Calculated properties

## Pd9Ga2Sn [P4/mmm]
r2SCAN results
per-atom electron population of the occupied Sn(5s) states: 1.4
occupied Sn 5s band centre relative to EF: -7.60 eV
per-atom electron population of the occupied Sn(5p) states: 2.4
occupied Sn 5p band centre relative to EF: -4.23 eV

## rutile hafnium oxide
r2SCAN results
mean atoms-in-molecules (AIM) basin volume for Hf: 10.0 Å3
mean atoms-in-molecules (AIM) basin volume for O: 13.8 Å3

## GeSbTe [Pnna, orthorhombic]
r2SCAN+rVV10 results
energy above the convex hull: 63 meV atom⁻¹
cohesive energy per atom: 3.13 eV atom⁻¹
crystal density: 5.50 g cm⁻³
formation energy E_f calculated with spin–orbit coupling (SOC): -0.008 eV atom⁻¹

## TlAgPuBr₆ [P3̄1c, trigonal]
r2SCAN+U results
energy above the convex hull: 30 meV atom⁻¹
crystal density: 5.24 g cm⁻³

## CuAuSe₂S₂ [P2₁/m, monoclinic]
r2SCAN results
electron effective mass at 4° from the c axis: 0.14 m0
me* at 4° from the (100) plane normal: 0.67 m0
me*[010]: 2.0 m0

## C₆H₁₀MnN₈O [P1̄, triclinic]
r2SCAN+rVV10 shifted to the HSE06 gap results
index of refraction at 589 nm for light polarized 12° from the c-axis: 1.68
n (λ = 589 nm, E at 41° to b): 1.88
index of refraction at 36° to the a-axis for a wavelength of 589 nm: 2.05

## Cs₂LiCrH₆ [P3̄m1, trigonal]
r2SCAN results
Cr–H nearest-neighbor distance: 1.75 Å
Li–H nearest-neighbor distance: 1.99 Å
Cs–H nearest-neighbor distance: 3.17 Å

## Na2PuS3 [C2/m]
r2SCAN results
spontaneous magnetization: 0.34 T

## Fr₄CdAs₂ [R3̄m, rhombohedral]
r2SCAN+rVV10 results
Cd–As nearest-neighbor distance: 2.48 Å
Fr–As nearest-neighbor distance: 3.62 Å

## Ag₂PdF₆ [P3̄1m, trigonal]
r2SCAN shifted to the HSE06 gap results
refractive index perpendicular to the c axis at 589 nm: 3.29
refractive index for 589 nm light polarised parallel to the c-axis: 3.54

## Co₂OF₃ [Imma, orthorhombic]
r2SCAN+U results
band gap pressure coefficient: -23.5 meV/GPa
calculated band-gap deformation potential dE_g/d ln V: 2.96 eV
calculated rate of change of the minimum vertical gap with the natural logarithm of volume: 3.60 eV
d(log moment)/d(log volume): 0.26
bulk modulus (K): 126 GPa

## BiIrO₄ [C2/c, monoclinic]
HSE06 results
electron band mass: 1.50 m0

## iron borate (FeBO₃) [Pnma, orthorhombic]
r2SCAN+U results
hole effective mass along b: 0.98 m0
effective mass of holes in the c direction: 1.6 m0
a-axis hole mass mh,a: 2.5 m0

## Li₂MnCl₅ [Cm, monoclinic]
r2SCAN+U results
MFA critical temperature Tc: 36 K
ΘCW: -33 K

## La₄Sb₂Te [I4̄2d, tetragonal]
r2SCAN+rVV10 results
remark: metallic, and in good metals electrons carry most of the heat
Pugh's ductility index (B/G): 1.98
vl: 3.85 km s⁻¹
S-wave velocity VS: 2.11 km s⁻¹
mean sound speed: 2.36 km s⁻¹
Debye temperature TD: 221 K
lower limit of lattice thermal conductivity: 0.45 W/m-K

## C₂H₂N₁₀Rb₂ [P2₁/c, monoclinic]
r2SCAN+rVV10 shifted to the HSE06 gap results
long-wavelength refractive index: 1.71
clamped-ion dielectric permittivity ε(∞): 2.91
real part of the complex refractive index at 589 nm: 1.73
long-wavelength birefringence: 0.166
birefringence Δn at 589 nm: 0.177
Abbe coefficient: 42

## Mg₂Ir₃Sn₂ [R3̄m, rhombohedral]
r2SCAN results
interband ε2 averaged over 800–2500 nm: 23

## MnSbPoO₆ [Cc, monoclinic]
r2SCAN+U results
mean local plus induced spin moment per Mn atom: 4 μB

## YCuIn₄ [Cmcm, orthorhombic]
r2SCAN results
mean atoms-in-molecules (AIM) basin volume for Y: 18.4 Å3
mean atoms-in-molecules (AIM) basin volume for Cu: 16.8 Å3
mean atoms-in-molecules (AIM) basin volume for In: 25.0 Å3

## Cs₃Ag₂F₉ [P3̄m1, trigonal]
r2SCAN results
density-of-states mass of conduction electrons: 7.9 m0
effective density of states in the conduction band at 300 K: 5.6e+20 per cm³
separation between the lowest conduction band and the next one of the same spin: 0.17 eV
effective mass of a hole (m*h): 9.2 m0
m*_DOS,h: 11 m0
NV (300 K): 9.7e+20 per cm³

## WPd₄Au [Pmmm, orthorhombic]
r2SCAN results
B0: 207 GPa

## HfSbTe₄ [C2/m, monoclinic]
r2SCAN+rVV10 results
electronic density of states N(EF) with SO coupling: 0.46 per eV per atom

## B1 neodymium monoselenide
r2SCAN+rVV10 results
average net Bader charge per Nd atom: 1.56 e
average net Bader charge per Se atom: -1.56 e

## Ti6MnBi2 [P-62m]
r2SCAN results
electric field gradient (EFG) Vzz at manganese nuclei: 3.22 ×10²¹ V/m²
asymmetry parameter η of the Mn EFG tensor: 0.06
modulus of the manganese nuclear quadrupole coupling e²Qq/h: 25.7 MHz
highest NQR transition frequency for Mn: 7.69 MHz
electric field gradient (EFG) Vzz at bismuth nuclei: 15.0 ×10²¹ V/m²
asymmetry parameter η of the Bi EFG tensor: 0.06

## Ni₂RhSb₆ [P3̄1m, trigonal]
r2SCAN results
optical absorption per unit volume of a small spherical particle in water between 400 and 700 nm: 8.4 μm²/μm³
optical absorption per unit volume of a small spherical particle in water between 700 and 1350 nm: 2.5 μm²/μm³

## KPaWO₆ [Imma, orthorhombic]
r2SCAN results
E_form: -2.87 eV atom⁻¹

## rhombohedral lithium indium phosphate
HSE06 results
calculated min. direct gap: 5.96 eV
bandgap calculated with spin–orbit coupling (SOC): 5.92 eV

## YbAuSi [Imm2, orthorhombic]
r2SCAN results
electric field gradient (EFG) Vzz at silicon nuclei: 2.36 ×10²¹ V/m²
asymmetry parameter η of the Si EFG tensor: 0.01

## Nb₁₀Si₃B₃ [Fmm2, orthorhombic]
r2SCAN results
reflectance at 450 nm: 48 %
reflectance at 550 nm: 51 %
reflectance at 633 nm: 52 %
reflectance at 650 nm: 53 %

## LiAgAl [P3m1, trigonal]
r2SCAN results
free-carrier plasma energy without interband screening: 6.28 eV
smallest principal Drude plasma energy ħω_p: 5.11 eV
first (lowest) plasmon energy: 10.91 eV
Q_LSP (−ε′/ε″) at 633 nm: 0.03
opaque-surface solar absorptance α_sol: 36 %
visible light transmittance of a 10 nm film: 23 %

## Mg₂MnPt₉ [P4/mmm, tetragonal]
r2SCAN results
electronic density of states N(EF) with SO coupling: 0.79 per eV per atom
binding energy per atom relative to free atoms (SOC included): 4.98 eV atom⁻¹

## CaSb2O(PO4)2 [Pnma]
r2SCAN results
E_form: -2.19 eV atom⁻¹